## AlRu (space group Pm-3m), vacancy-assisted indium migration, on Ru's site, paired with a vacancy of Ru
DFT-r2SCAN results
Bader atomic charge of indium in the transition-state configuration: -0.29 e
magnetic moment of In at the transition state: 0 Bohr magnetons
relaxation volume at the saddle point: 10.5 Å^3
d$_{min}$(In-Al) at the TS: 2.74 angstrom
d$_{min}$(In-Ru) at the TS: 2.85 angstrom